crystal; functional; E_F depth into the slab bands [eV]; log10 specific contact resistivity, n-type [Ω cm²]; common logarithm of the p-contact specific contact resistance [Ω cm²]
A-type NiSi2/Si (Ir first, doping 3 × 10²⁰ cm⁻³); VASP (PBE); 0.00; -8.85; -9.08
A-type CoSi2/Si (Pt first, doping 3 × 10²⁰ cm⁻³); our DFT code (r2SCAN); 0.00; -8.52; -9.08